When Si5Ge6C [P3m1, #156] ([0001] axis strained uniaxially by -0.75%) is calculated with LDA, the calculated bandgap energy is 0.0 eV.
We ran SevenNet-0 (machine-learned potential) on ScHfAu4Si2 [Amm2, #38] (remark: doubtful: it relaxed to a cell whose proportions differ from the given one's by over 8%) and found that its formation enthalpy is -0.5 eV per atom.
We ran HSE06+D3(BJ) on Si2H7N3O2 [P-1, #2] (remark: doubtful) and found that its reciprocal of the direction-averaged inverse hole effective mass is 3.201 m0.
We ran GGA-PBEsol on Cs2CrF4 [I4/mmm, #139] (remark: not the ground state) and found that its calculated bandgap energy is 0.3 eV.
We ran r²SCAN on Fe3NiN4 [P-43m, #215] and found that its DOS near E_F (about ±0.2 eV) is 0.590 states/eV per atom.
We ran GGA-PBEsol on Na2CdSnSSe3 [Cm, #8] and found that its minimum optical phonon frequency ω_min at the Γ point (imaginary modes negative) is 38.70 cm⁻¹.
When TiNb4 [C2/m, #12] is calculated with HSE (remark: without LO-TO splitting), the highest-frequency Γ mode without LO–TO splitting is 192 cm⁻¹.
When CsLaGe2O6 [P4/mmm, #123] is calculated with GGA-PBEsol, the formation enthalpy is -2.1 eV per atom.
We ran r²SCAN on MnCoSn2 [P6/mmm, #191] (magnetic configuration: parallel) (remark: doubtful: the run may have ended in a false, metastable or unconverged electronic or spin state) and found that its net magnetization is 0.6 μB per atom.
When Na2MgZrSeS3 [C2/m, #12] (ordered C2/m structure with 44% unlike-atom pairs) is calculated with HSE, the calculated bandgap energy is 1.7 eV.
When LaAu6Si2 [P4/mmm, #123] (-1.6% biaxial strain parallel to (001)) is calculated with r2SCAN+rVV10 (remark: doubtful), the strain energy is 0.642 meV/atom.
When MoCo2Al [Fm-3m, #225] (up-down-up-down spin configuration) is calculated with WC (remark: doubtful), the DOS near E_F (about ±0.4 eV) is 1.093 states/eV per atom.
We ran HSE on LiCd2AlSe4 [I-4, #82] and found that its calculated bandgap energy is 2.6 eV.
When Sr2HfMoO6 [Fm-3m, #225] is calculated with r2SCAN+rVV10 (remark: doubtful: a missing or small moment may come from starting with too little spin, or none), the DOS near E_F (about ±0.2 eV) is 0.447 states/eV per atom.
When CdS [I-4m2, #119] (lattice fixed to that of MnS) is calculated with PET-OMat-S (machine-learned potential) (remark: doubtful), the C44 is 17.52 GPa, the Voigt-Reuss-Hill Poisson ratio ν_VRH is 0.449, the aggregate compressional wave velocity V_P is 4.643 km/s, the polycrystalline transverse sound velocity is 1.410 km/s and the Debye temperature derived from elastic moduli is 169.2 K. Experimentally, unstrained CdS (hexagonal, P63mc) has a Poisson's ratio of 0.38 (293 K, polycrystal average from single-crystal data). Experimentally, unstrained CdS (hexagonal, class 6mm, P63mc) has a transverse speed of sound of 1800 m/s (piezoelectrically stiffened shear mode v4D). Experimentally, unstrained CdS (hexagonal, point group 6mm, P63mc) has a longitudinal speed of sound of 4500 m/s, or 4.5 km/s (single crystal, extensional mode). Experimentally, unstrained CdS (wurtzite, P63mc) has a Debye temperature of 215 K (calorimetric, low-temperature limit).
When WMo2Se6 [P-6m2, #187] (+1.5% biaxial strain parallel to (0001)) is calculated with HSE06+D3, the V/N is 21 Å³ per atom.